Calculated properties

compound  case  method  remark  optical dielectric constant along the a axis  b-axis optical permittivity  optical dielectric constant along the c axis
CaTiO3 (perovskite, 8 f.u. cell, 3 Nd in place of Ca, 3 Al in place of Ti)  one special quasirandom structure, stress-free, space group P1, pseudo-cubic axes ordered a ≤ b ≤ c  PBEsol on r2SCAN+rVV10 geometries  this method missed its lab check  5.42  5.49  5.32
rock-salt MgO with 2 Zr for Mg and 4 Li for Mg in 16 formula units  lowest arrangement found, stress-free, space group C2/m, pseudocubic axes a ≤ b ≤ c  LDA  the same calculation in PBEsol on the r2SCAN+rVV10 structure missed its lab check  3.50  3.47  3.47
perovskite BaZrO3 supercell of 8 formula units with 1 Zr replaced by Mg and 1 O removed  lowest-energy configuration found, zero stress, space group P4mm, pseudocubic axes with a ≤ b ≤ c  PBEsol on r2SCAN+rVV10 geometries  this method missed its lab check; its symmetry isn't settled  4.75  4.75  4.77
RP-type layered perovskite Ba3Hf2O7  (001) film at -2% biaxial strain, space group Ccce, the ideal Ruddlesden-Popper cell's axes a ≤ b  PBEsol on r2SCAN+rVV10 geometries  this method missed its lab check; its symmetry isn't settled  4.56  4.56  4.56
perovskite CaTiO3 with 1 La for Ca and 1 Sc for Ti in 8 formula units  one quasi-random cell, stress-free, space group P1, pseudocubic axes a ≤ b ≤ c  LDA  the same calculation in PBEsol on the r2SCAN+rVV10 structure missed its lab check  6.02  6.07  5.98
BaTiO3 (perovskite, 8 f.u. cell, 4 La in place of Ba, 4 Al in place of Ti)  single SQS, fully relaxed, space group Cc, pseudocubic a ≤ b ≤ c  LDA  the same calculation in PBEsol on the r2SCAN+rVV10 structure missed its lab check  5.51  5.51  5.52
anatase-phase TiO2/HfO2 superlattice with (001) interfaces  m = 5, n = 1 alternating cation planes, relaxed to zero stress, C2221, ideal anatase axes, a ≤ b  LDA  the same calculation in PBEsol on the r2SCAN+rVV10 structure missed its lab check  6.45  6.45  5.77
BaTiO3 (perovskite, 8 f.u. cell, 4 Sr in place of Ba, 4 Hf in place of Ti)  one special quasirandom structure, stress-free, space group P1, pseudo-cubic axes ordered a ≤ b ≤ c  PBEsol on r2SCAN+rVV10 geometries  this method missed its lab check  5.18  5.16  5.17
perovskite SrZrO3 with 1 Nb for Zr and 1 N for O in 8 formula units  lowest arrangement found, stress-free, space group P1, pseudocubic axes a ≤ b ≤ c  PBEsol  the same calculation in PBEsol on the r2SCAN+rVV10 structure missed its lab check  4.81  4.84  4.99
LaLuO3 perovskite  (110) layer biaxially strained by 0%, P-1 space group, pseudocubic a axis no longer than b  PBEsol on r2SCAN+rVV10 geometries  this method missed its lab check  4.72  4.52  4.72
anatase TiO2 with 1 C for Ti in 16 formula units  stress-free, space group P1, the ideal anatase cell's axes a ≤ b  PBEsol on r2SCAN+rVV10 geometries  this method missed its lab check  6.51  6.18  5.89
Ruddlesden-Popper Sr4Zr3O10  (001) film at -2% biaxial strain, space group P21/c, the ideal Ruddlesden-Popper cell's axes a ≤ b  PBEsol on r2SCAN+rVV10 geometries  this method missed its lab check; the Ruddlesden-Popper cell can't hold tilts that may lower it  4.48  4.48  4.45
perovskite-type BaTiO3 co-doped on the Ti sublattice with 1 Al and 1 Nb per 8 formula units  lowest-energy configuration found, zero stress, space group Cm, pseudocubic axes with a ≤ b ≤ c  PBEsol on r2SCAN+rVV10 geometries  this method missed its lab check  5.85  5.85  5.77
rutile TiO2 with 1 Ti replaced by Pb and 2 by Ta in a supercell of 16 formula units  lowest-energy arrangement identified, zero stress, space group P1, ideal rutile cell setting with a ≤ b  PBEsol  the same calculation in PBEsol on the r2SCAN+rVV10 structure missed its lab check; the rutile cell can't hold a distortion that may lower it; the gap is narrow, which makes responses unsure  7.24  7.26  8.40
a (100) superlattice of anatase TiO2 and HfO2  2 and 1 cation planes in turn, stress-free, space group Imma, the ideal anatase cell's axes  PBEsol  the same calculation in PBEsol on the r2SCAN+rVV10 structure missed its lab check; functionals give different space groups  6.01  5.79  5.54
perovskite-phase CaTiO3 with Zn occupying 1 of the Ca sites in 8 formula units  at zero stress, Pm phase, pseudocubic a ≤ b ≤ c  PBEsol on r2SCAN+rVV10 geometries  this method missed its lab check  6.21  6.14  5.74
TiO2:La,Li (rutile, 2 La_Ti + 2 Li_i in 8 f.u.)  lowest-energy arrangement identified, zero stress, space group P1, ideal rutile cell setting with a ≤ b  PBEsol  the same calculation in PBEsol on the r2SCAN+rVV10 structure missed its lab check; the rutile cell is partly reconstructed  4.92  4.80  5.08
perovskite-type BaZrO3 co-doped on the Zr sublattice with 1 Al and 1 Nb per 8 formula units  lowest arrangement found, stress-free, space group Pm-3m, pseudocubic axes a ≤ b ≤ c  PBEsol  the same calculation in PBEsol on the r2SCAN+rVV10 structure missed its lab check; its symmetry isn't settled  5.00  5.00  5.00
anatase polymorph of TiO2 with 4 Zn and 8 Ta incorporated substitutionally at Ti sites for every 12 formula units  energetically most favorable arrangement found, stress-free (P-1), referred to the ideal anatase cell with a ≤ b  PBEsol on r2SCAN+rVV10 geometries  this method missed its lab check  4.87  5.00  4.59
Ruddlesden-Popper Sr4Ti3O10 with 2 Pb for Sr in 2 formula units  lowest arrangement found, stress-free, space group P-1, the ideal Ruddlesden-Popper cell's axes a ≤ b  PBEsol on r2SCAN+rVV10 geometries  this method missed its lab check  6.40  6.23  6.17
perovskite-type SrHfO3 co-doped on the Sr sublattice with 1 La and 1 Na per 8 formula units  lowest in energy of the configurations tested, no applied stress, space group Pm, referred to pseudocubic axes a ≤ b ≤ c  LDA  the same calculation in PBEsol on the r2SCAN+rVV10 structure missed its lab check  4.46  4.50  4.49
perovskite-phase PbTiO3 with Zr occupying 6 of the Ti sites in 8 formula units  single SQS, fully relaxed, space group Cc, pseudocubic a ≤ b ≤ c  PBEsol on r2SCAN+rVV10 geometries  this method missed its lab check  6.53  6.53  6.41
anatase TiO2 with 1 Y for Ti and 1 interstitial Li in 16 formula units  lowest arrangement found, stress-free, space group P1, the ideal anatase cell's axes a ≤ b  PBEsol on r2SCAN+rVV10 geometries  this method missed its lab check  6.47  6.43  5.95
rutile TiO2 with 1 Er for Ti and 1 interstitial H in 16 formula units  lowest arrangement found, stress-free, space group P1, the ideal rutile cell's axes a ≤ b  PBEsol  the same calculation in PBEsol on the r2SCAN+rVV10 structure missed its lab check; the rutile cell can't hold a distortion that may lower it  6.78  6.81  8.00